Ga4P2AsSb (Cm), +1.5% shear strain between [100] and [010] by PBEsol+D3(BJ) => E$_{strain}$ 0.539 meV/atom, shear component of the stress tensor 0.512 GPa
orthorhombic Al$_9$NbTaTi (No. 42), +1.5% shear, axes [001] and [010] by SevenNet-0 (machine-learned potential) => E$_{strain}$ 0.275 meV/atom, shear component of the stress tensor 0.370 GPa
orthorhombic ordered Hf$_{0.25}$Zr$_{0.25}$Ti$_{0.5}$Se$_2$ (No. 25), +3.6% shear, axes [100] and [010] by PBE+D3(BJ) => E$_{strain}$ 2.832 meV/atom, shear component of the stress tensor 1.049 GPa
rhombohedral NbBiLi$_2$O$_6$ (No. 148), (0001) in-plane biaxial strain of -1% by PBE => E$_{strain}$ 1.679 meV/atom, average in-plane stress (tensile positive) -2.044 GPa
cubic LiH (No. 225), [111] axis strained uniaxially by +2% by PET-MAD-S 1.6+D3(BJ) (machine-learned potential) => E$_{strain}$ 1.003 meV/atom, uniaxial normal stress (compression negative) 2.120 GPa
8H-ZnS, [0001] axis strained uniaxially by +4.5% by PET-OMAD-S (machine-learned potential) => E$_{strain}$ 14.28 meV/atom, uniaxial normal stress (compression negative) 5.321 GPa
tetragonal SnZrBa$_2$O$_6$ (No. 123), [100] axis strained uniaxially by +1% by rigid-ion Morse (force field) => E$_{strain}$ 1.238 meV/atom, uniaxial normal stress (compression negative) 2.702 GPa
monoclinic Fe$_2$CoMn (No. 12), +1.12% shear, axes [100] and [010] by PET-OMat-S (machine-learned potential) => E$_{strain}$ 0.240 meV/atom, shear component of the stress tensor 0.609 GPa
orthorhombic GaAlAsBi (No. 24), +2% equibiaxial strain in (001), other strain components zero by r2SCAN => E$_{strain}$ 8.065 meV/atom, average in-plane stress (tensile positive) 2.304 GPa
orthorhombic ordered Ta$_{0.5}$Nb$_{0.5}$As$_{0.5}$P$_{0.5}$ (No. 25), [010] axis strained uniaxially by +0.8% by PET-OMAD-S (machine-learned potential) => E$_{strain}$ 0.544 meV/atom, uniaxial normal stress (compression negative) 1.376 GPa
triclinic ordered Ba$_{0.75}$Sr$_{0.25}$MoO$_4$ (No. 1), (010) in-plane biaxial strain of +1.5% by PET-OMAD-S (machine-learned potential) => E$_{strain}$ 2.192 meV/atom, average in-plane stress (tensile positive) 1.469 GPa
rhombohedral MoTa (No. 166), (0001) in-plane biaxial strain of +3% by PBEsol (remark: doubtful) => E$_{strain}$ 29.37 meV/atom
hexagonal ordered Ge$_{0.75}$Si$_{0.25}$ (No. 187), [0001] axis strained uniaxially by +1% by GFN1-xTB (tight binding) => E$_{strain}$ 0.892 meV/atom, uniaxial normal stress (compression negative) 1.189 GPa
CuAu-I ordered In$_{0.5}$Ga$_{0.5}$As, [110] axis strained uniaxially by +2% by PBE => E$_{strain}$ 1.809 meV/atom, uniaxial normal stress (compression negative) 1.124 GPa
WMoS3Se (P3m1), -3.6% uniaxial strain along [0001] by PET-OMat-S+D3(BJ) (machine-learned potential) => E$_{strain}$ 5.005 meV/atom, uniaxial normal stress (compression negative) -2.666 GPa
CoNi2Si6 (P-3m1), +1.5% biaxial strain in the (0001) plane by PET-MAD-S 1.6 (machine-learned potential) => E$_{strain}$ 5.505 meV/atom, average in-plane stress (tensile positive) 4.322 GPa